Calculated properties

4H-SiC, molybdenum atom occupying a silicon lattice site (Mo<sub>Si</sub>), defects of charge +2 on quasi-cubic Si sites of the 4H lattice, mean over crystal directions, ignoring scattering by free carriers | HSE06 (partly with r²SCAN force constants) + T-matrix and Boltzmann transport (remark: the same calculation in r2SCAN missed its lab check on dopants that give free carriers; the defect's scattering is probably a little low; from a small supercell, whose images affect the defect strongly) | lattice thermal conductivity at room temperature for a defect concentration of 1 × 10¹⁷ cm⁻³: 468 W/(m·K) | lattice component of the thermal conductivity at room temperature with 1 × 10¹⁸ defects per cm³: 442 W/(m·K) | κ<sub>ph</sub> (T = 300 K, n<sub>def</sub> = 1 × 10¹⁹ cm⁻³): 338 W/(m·K) | phononic thermal conductivity at room temperature with 1 × 10²⁰ defects per cubic centimeter: 175 W/(m·K)